Calculated properties

[r2SCAN meta-GGA] rhombohedral aluminum(III) oxide (R-3c), corundum-type structure, in shear on (0001) along [-1100], other stresses relaxed (remark: past the first instability in r2SCAN): minimum phonon frequency over q-points commensurate with a small supercell at a shear strain of 21% (excluding acoustic modes at Γ, imaginary given as negative) = -2.72 THz
[r2SCAN meta-GGA] trigonal silicon(IV) oxide (P3121), α-quartz structure, in uniaxial strain normal to (10-10), lateral lattice held: frequency of the softest non-translational phonon mode in a small supercell under 36% tensile strain (negative values denote imaginary modes) = 1.96 THz
[r2SCAN meta-GGA] cubic nickel monoaluminide (Pm-3m), under a constant hydrostatic pressure of 4 GPa, in tension along [111], other stresses relaxed, stress and strain counted from the hydrostatic state: frequency of the softest non-translational phonon mode in a small supercell under 12.5% tensile strain (negative values denote imaginary modes) = 0.94 THz
[r2SCAN meta-GGA] cubic gallium monoarsenide (F-43m), in shear on (001) along [110], other stresses relaxed: minimum phonon frequency over q-points commensurate with a small supercell at a shear strain of 24.5% (excluding acoustic modes at Γ, imaginary given as negative) = 1.83 THz
[r2SCAN meta-GGA] cubic ruthenium monoaluminide (Pm-3m), in biaxial tension in (100), equal strains in the plane, free along its normal (remark: run without spin, though a magnetic state lies lower at the highest stress): lowest phonon frequency at 8% biaxial strain (small-supercell wavevectors, translational modes excluded, negative if imaginary) = 1.96 THz, lowest phonon frequency at 10% biaxial strain (small-supercell wavevectors, translational modes excluded, negative if imaginary) = 1.58 THz
[r2SCAN meta-GGA] cubic wolfram (Im-3m), in shear on (110) along [1-10], other stresses relaxed: minimum phonon frequency over q-points commensurate with a small supercell at a shear strain of 14% (excluding acoustic modes at Γ, imaginary given as negative) = 2.75 THz
[r2SCAN meta-GGA] TiN (Fm-3m), in uniaxial strain normal to (100), lateral lattice held (remark: past the first instability in r2SCAN): frequency of the softest non-translational phonon mode in a small supercell under 9% tensile strain (negative values denote imaginary modes) = -1.81 THz, frequency of the softest non-translational phonon mode in a small supercell under 12% tensile strain (negative values denote imaginary modes) = -4.25 THz
[r2SCAN meta-GGA] tetragonal tungsten silicide (I4/mmm), C11b structure, under a constant hydrostatic pressure of 8 GPa, in tension along [100], other stresses relaxed, stress and strain counted from the hydrostatic state (remark: past the first instability in r2SCAN): frequency of the softest non-translational phonon mode in a small supercell under 15% tensile strain (negative values denote imaginary modes) = -1.89 THz
[r2SCAN meta-GGA] cubic copper (Fm-3m), in tension along [100], other stresses relaxed (remark: past the first instability in r2SCAN): frequency of the softest non-translational phonon mode in a small supercell under 10% tensile strain (negative values denote imaginary modes) = 2.18 THz, frequency of the softest non-translational phonon mode in a small supercell under 15% tensile strain (negative values denote imaginary modes) = 1.21 THz, frequency of the softest non-translational phonon mode in a small supercell under 22.5% tensile strain (negative values denote imaginary modes) = -1.49 THz, frequency of the softest non-translational phonon mode in a small supercell under 30% tensile strain (negative values denote imaginary modes) = -2.19 THz
[r2SCAN meta-GGA] cubic aluminium (Fm-3m), in shear on (111) along [11-2], other stresses relaxed: minimum phonon frequency over q-points commensurate with a small supercell at a shear strain of 10.5% (excluding acoustic modes at Γ, imaginary given as negative) = 2.63 THz, minimum phonon frequency over q-points commensurate with a small supercell at a shear strain of 14% (excluding acoustic modes at Γ, imaginary given as negative) = 1.25 THz
[r2SCAN meta-GGA] hexagonal elemental ruthenium (P63/mmc), under a constant hydrostatic tension of 2 GPa, in shear on (0001) along [1-100], other stresses relaxed, stress and strain counted from the hydrostatic state: minimum phonon frequency over q-points commensurate with a small supercell at a shear strain of 12.2% (excluding acoustic modes at Γ, imaginary given as negative) = 2.62 THz
[r2SCAN meta-GGA] cubic iridium (Fm-3m), in tension along [221], other stresses relaxed (remark: past the first instability in r2SCAN): frequency of the softest non-translational phonon mode in a small supercell under 7.5% tensile strain (negative values denote imaginary modes) = -0.77 THz, frequency of the softest non-translational phonon mode in a small supercell under 8.8% tensile strain (negative values denote imaginary modes) = -1.66 THz
[r2SCAN meta-GGA] Ge (Fd-3m), in tension along [110], other stresses relaxed: frequency of the softest non-translational phonon mode in a small supercell under 17.5% tensile strain (negative values denote imaginary modes) = 1.95 THz
[r2SCAN meta-GGA] rhombohedral lithium metaniobate (R3c), LiNbO3-type structure, in shear on (0001) along [2-1-10], other stresses relaxed: lowest q = 0 optic-mode frequency at shear strain γ = 14% (negative for an unstable mode) = 3.93 THz
[r2SCAN meta-GGA] TaN (P-6m2), WC-type structure, in hydrostatic tension (remark: past the first instability in r2SCAN): frequency of the softest non-translational phonon mode in a small supercell under 12% mean linear strain (negative values denote imaginary modes) = -3.26 THz
[r2SCAN meta-GGA] hexagonal carborundum (P63mc), 4H polytype, in hydrostatic tension: frequency of the softest non-translational phonon mode in a small supercell under 12% mean linear strain (negative values denote imaginary modes) = 5.26 THz